Computed values

Ti (P6/mmm) was studied in GGA-PBE (remark: doubtful: it includes the strain energy of another functional's geometry), where its energy with respect to the hexagonal close-packed structure equals -5.97 meV atom⁻¹.